{"compound": "bare TiN(100) surface", "system": "Cl atom (in Cl3Si; bonded to Si; one of 2 alike) of the adsorbed product of the step Si2Cl6 → SiCl3* + SiCl3* (SiCl3 = trichlorosilyl), adsorption density 0.86 nm⁻²", "method": "r2SCAN ΔSCF on r2SCAN+rVV10 geometries", "remark": "not checked against measurements; the product may have lower forms", "initial-state part of the Cl 2p3/2 shift (relative to Cl bonded to Si in gaseous Si2Cl6, after adding the adsorbate-free surface's work function) [eV]": -2.10}